FeRhGe [P-62m] was studied in SevenNet-l3i5 (machine-learned potential), where its bulk elastic modulus equals 175 GPa.